Task: estimate the ωB97M-V//r²SCAN+rVV10 result for the reaction Al(CO)* + CO(g) → Al(CO)2* at the added Al atom (originally bonded to 5 F) on α-AlF3(01-12) carrying one AlF3 adspecies (in-plane supercell area: 1.92 nm2) (remark: not checked against measurements; a state may be metastable).
Answer: reaction energy of the ligand's uptake -0.04 eV

Task: estimate the r²SCAN-D4/SMD//B3LYP-D4 result for the aqueous cleavage of the Si-N bond of Si(NH2)2-NH in the ring Si(NH2)2NH(SiH2NH)2 (a cluster model of silicon nitride) by H3PO4 (3 further explicit waters, etchant at 1 mol/L, associative path) (remark: this method missed its lab check).
Answer: Gibbs energy of the reactant complex relative to the separated reactants (25 °C) -16.8 kJ/mol, Gibbs energy of the first transition state relative to the separated reactants (Si-O forms, 25 °C) 3.0 kJ/mol, Gibbs energy of the first intermediate relative to the separated reactants (adduct, 25 °C) -24.6 kJ/mol, Gibbs energy of the second intermediate relative to the separated reactants (adduct, 25 °C) -49.0 kJ/mol, Gibbs energy of the third transition state relative to the separated reactants (Si-N breaks, 25 °C) -36.5 kJ/mol and Gibbs energy of the product complex relative to the separated reactants (25 °C) -106.1 kJ/mol

Task: estimate the B2GP-PLYP-D3(BJ)//ωB97X-D3(BJ) result for the fragmentation of gaseous Te(NH2) into Te⁻ and NH2 upon electron attachment (remark: not checked against measurements).
Answer: thermochemical threshold energy at 0 K 0.35 eV

Task: estimate the r2SCAN meta-GGA result for an O atom (bonded to 3 In at 2.07 to 2.11 Å) in amorphous In2O3 (defect-free, quenched sample 3) (remark: such values missed their lab check; a learned potential made the glass).
Answer: quadrupole coupling C_Q of ¹⁷O 4.19 MHz and field-gradient asymmetry η 0.33

Task: estimate the r2SCAN meta-GGA result for O_i in a-In-Ga-Zn-O (In:Ga:Zn = 1:3:6) (charge 0, as a peroxide ion, with O bonded to Ga at 1.88 Å, Zn at 2.04 Å, and O bonded to Ga at 1.99 Å, Zn at 2.00 Å) (remark: a learned potential made the glass).
Answer: O-O bond length 1.477 Å, highest harmonic wavenumber of the defect's atoms, with the host held 899 cm-1 and mean Bader charge of that O -0.72 e

Q: What does RPBE-D3//r²SCAN+rVV10 give for α-cristobalite SiO2(101) with 4.9 Cl per nm² and adsorbed H2S (0.61 intact molecules per nm²) (remark: not checked against measurements)?
A: The adsorption energy (negative if bound) is -0.18 eV.

Q: What does HSE06 + Boltzmann transport with a constant mean free path give for γ-MoNi3 (r2SCAN-relaxed structure, a < c < b) (remark: the same calculation in r2SCAN missed its lab check; so anisotropic that a polycrystal's value can lie far from the mean)?
A: The apparent carrier density from the size of the mean Hall coefficient at 295 K is 12.4 ×10²² cm⁻³ and the Hall mobility at 295 K per nm of mean free path is 0.483 cm²/(V s).

Q: What does r²SCAN+rVV10 give for an unsupported 6-cation-layer (001) slab cleaved from ferroelectric o-HfO2 (Pca21) (polar axis along c, uptake of 2 HCl per face per 26 Å² cell, face polarity as cut) (remark: not checked against measurements; the film left that phase as it relaxed, and what it became depends on the search)?
A: The mean bond length of Cl bound to 1 cation (at the polarization's negative face) is 2.40 Å, the mean Bader charge of Cl bound to 1 cation (at the polarization's negative face) is -0.64 e, the mean bond length of O bound to 4 cations (at the polarization's negative face) is 2.16 Å, the mean Bader charge of O bound to 4 cations (at the polarization's negative face) is -1.33 e, the mean bond length of OH bound to 2 cations (at the polarization's negative face) is 2.14 Å and the mean Bader charge of OH bound to 2 cations (at the polarization's negative face) is -0.67 e.

Q: What does ωB97M-V without VV10//ωB97X-D3(BJ) give for gaseous TiCl4(CO) (name: carbonyltetrachlorotitanium)?
A: The dipole moment is 1.61 D.

Q: What does r2SCAN meta-GGA give for a Ge dangling bond (backed by two Ge and one O) near the interface of HfO2 on Ge(001) (0.4 Å into the Ge from interface 2, the lower (001) face of Ge against HfO2, total charge +1, reaction: Ge-H + H on an anion → bare Ge + H2) (remark: one path at one site in one model; the end is hardly a minimum; the end differs between HSE06 and r2SCAN; only H's modes are counted; not checked against measurements)?
A: The zero-point correction to the forward barrier (with hydrogen) is -0.068 eV, the zero-point correction to the forward barrier (with deuterium) is -0.048 eV, the zero-point correction to the reverse barrier (with hydrogen) is -0.019 eV, the zero-point correction to the reverse barrier (with deuterium) is -0.014 eV, the zero-point correction to the reaction energy (with hydrogen) is -0.049 eV and the zero-point correction to the reaction energy (with deuterium) is -0.034 eV.

Q: What does DFT (PBEsol) give for tetragonal ZrO2 in P42/nmc with Ge on 12.5% of cation sites, dopants filling adjacent cation planes in sequence, normal to b of the polar phase (no external stress, supercell composition Zr28Ge4O64) (remark: not checked against measurements)?
A: The mean optical permittivity is 5.48.

Task: estimate the HSE06 hybrid DFT result for an O atom (bonded to 2 Si at 1.62 to 1.64 Å with an angle of 148°; 0.4 Å into the Si0.5Ge0.5 from the interface) in a stack of SiO2 on relaxed Si0.5Ge0.5(001) (remark: one small model of the interface; the alloy is an ordered stand-in).
Answer: intrinsic-atomic-orbital (IAO) charge of O (ground state) -0.90 e